First-principles data

With r2SCAN+rVV10, we obtain for tetrakis(dimethylamido)hafnium adsorbed on a full inhibitor layer of 1,2-ethanedithiol (bound by ethanedithiol + OH* → C2H5S2* + H2O; 3.3 per nm²) on amorphous HfO2 surface bearing 6.7 OH groups per nm² (A = 1.19 nm² per cell) (remark: one patch of a glass that a learned potential made) a smallest separation between an Hf atom of the molecule and an S atom of an inhibitor of 3.18 angstrom, a height of the precursor Hf atom above the topmost heavy atom of the undisturbed layer of 1.5 angstrom and a net QTAIM (Bader) charge of the adsorbed species of 0.00 e.

With transition-state theory on r2SCAN+rVV10, we obtain for bis(acetylacetonato)dioxomolybdenum adsorbed on a full inhibitor layer of acetic acid (bound by AcOH → C2H3O2* + ½ H2; 7.4 per nm²), less one molecule per cell, on bare (110) face of tungsten (A = 1.48 nm² per cell) (remark: not checked against measurements; with estimated vibrations) an Arrhenius parameter Ea of molecular desorption at 250 °C of 0.67 eV, a log10 of the prefactor of molecular desorption in s⁻¹ at 250 °C of 18.6, a log10 of the rate coefficient for molecular desorption in s⁻¹ at 150 °C of 10.5, a log10 of the rate coefficient for molecular desorption in s⁻¹ at 250 °C of 12.1 and a log10 of the rate coefficient for molecular desorption in s⁻¹ at 350 °C of 13.1.

Calculations on RuO4 adsorbed on a full inhibitor layer of 1-octanethiol (bound by OctSH → C8H17S* + ½ H2; 5.6 per nm²), less one molecule per cell, on bare TiN(100) surface (A = 1.78 nm² per cell) with r2SCAN+rVV10 (remark: the reference layer relaxed to a lower form) yield a d_min(O_molecule–Ti_surface) of 1.76 angstrom, a height of the precursor Ru atom above the topmost heavy atom of the undisturbed layer of -8.5 angstrom and a net QTAIM (Bader) charge of the adsorbed species of -2.07 e.

Calculations on the reaction [C8H17O3P]H* + MoO2Cl2 → [C8H17O3P]MoO2Cl* + HCl at a full inhibitor layer of octylphosphonic acid (bound by OctPO3H2 → OctPO3H2*; 4.5 per nm²), less one molecule per cell, on amorphous Al2O3 surface bearing 7.2 OH groups per nm² (A = 1.11 nm² per cell) with HSE06-D3(BJ)//r2SCAN+rVV10 (remark: not checked against measurements; from a constrained structure, not a true saddle; one patch of a glass that a learned potential made; the products lie above the transition state; the reference layer relaxed to a lower form; the slab has a lower form) yield an apparent barrier (transition state vs. separated reactants) of -0.29 eV.